{"compound": "MgIrGe", "space_group": "P-62m", "system": "In substituting for Ge (next to 3 Ir and 6 Mg), 1 in 9", "method": "DFT-LDA", "N(E) within ~0.4 eV of EF [states/eV per atom]": 0.333}
{"compound": "Rh2Al5", "space_group": "P63/mmc", "system": "Rh-site Zn (ZnRh) (12-fold site), 1 in 8", "method": "WC", "N(E) within ~0.4 eV of EF [states/eV per atom]": 0.261}